Calculated properties

Zn2Sc2O5 [P63/mmc] (-0.75% biaxial strain in the (11-20) plane) was studied in GGA-PBE, where its V/N equals 12.5 Å³/atom.